{"formula": "ScRuCoP2", "sg": "I-4m2", "xc": "MACE-MPA-0 (machine-learned potential)", "bulk modulus [GPa]": 167}
{"formula": "Zn2Ga2Al3", "sg": "C2/m", "xc": "MACE-MPA-0 (machine-learned potential)", "bulk modulus [GPa]": 66}
{"formula": "AgBaZn2", "sg": "R-3m, #166", "xc": "MACE-MPA-0 (machine-learned potential)", "bulk modulus [GPa]": 34}
{"formula": "Al3Ti2Zr3", "sg": "C2, #5", "xc": "MACE-MPA-0 (machine-learned potential)", "bulk modulus [GPa]": 111}
{"formula": "AgBaCrTe3", "sg": "P21/m, #11", "xc": "MACE-MPA-0 (machine-learned potential)", "bulk modulus [GPa]": 32}
{"formula": "CuGaZr4", "sg": "P4/mcc, #124", "xc": "DFT-PBEsol", "bulk modulus [GPa]": 115}
{"formula": "CdK2P2Rb2", "sg": "R3m, #160", "xc": "DFT-PBEsol", "bulk modulus [GPa]": 17}
{"formula": "Gd2GeNi8Si", "sg": "Immm, #71", "xc": "DFT-PBEsol", "bulk modulus [GPa]": 165}
{"formula": "NiRh3", "sg": "I4/mmm, #139", "xc": "DFT (r2SCAN)", "remark": "doubtful", "bulk modulus [GPa]": 256}
{"formula": "Pd3Si4Sr2Zn", "sg": "P-4m2, #115", "xc": "HISS", "bulk modulus [GPa]": 97}
{"formula": "CoPdSb2", "sg": "P-3m1, #164", "xc": "PET-OMat-S (machine-learned potential)", "bulk modulus [GPa]": 115}
{"formula": "C2NSi3W6", "sg": "P2, #3", "xc": "DFT-PBEsol", "bulk modulus [GPa]": 270}
{"formula": "ordered ZrSe1.75S0.25", "sg": "R3m, #160", "xc": "GFN1-xTB (tight binding)", "bulk modulus [GPa]": 26}
{"formula": "FrH5Rb4", "sg": "Immm, #71", "xc": "DFT-PBEsol", "bulk modulus [GPa]": 12}
{"formula": "Mo5Nb2V", "sg": "I4/mmm, #139", "xc": "DFT-PBEsol", "bulk modulus [GPa]": 244}
{"formula": "Al4As4InP", "sg": "Cm, #8", "xc": "DFT-PBEsol", "bulk modulus [GPa]": 71}
{"formula": "HfNbPdTi", "sg": "P4mm, #99", "xc": "PET-MAD-S 1.6 (machine-learned potential)", "bulk modulus [GPa]": 131}
{"formula": "Cr3MoRh4", "sg": "I4/mmm, #139", "xc": "SevenNet-l3i5 (machine-learned potential)", "remark": "not the ground state", "bulk modulus [GPa]": 235}
{"formula": "InPdTi", "sg": "P63/mmc, #194", "xc": "PET-OMAD-S (machine-learned potential)", "bulk modulus [GPa]": 136}
{"formula": "Ti4Cu2AlPt3", "sg": "Amm2", "xc": "PET-OMat-S (machine-learned potential)", "bulk modulus [GPa]": 156}
{"formula": "C5MoTi4", "sg": "R-3m, #166", "xc": "DFT-PBEsol", "bulk modulus [GPa]": 287}
{"formula": "AlOSc3", "sg": "Pmmm, #47", "xc": "DFT-PBEsol", "bulk modulus [GPa]": 98}
{"formula": "CoRh4", "sg": "I4/m, #87", "xc": "SevenNet-0 (machine-learned potential)", "bulk modulus [GPa]": 248}
{"formula": "CuMg4Pt", "sg": "I422, #97", "xc": "DFT-PBEsol", "bulk modulus [GPa]": 72}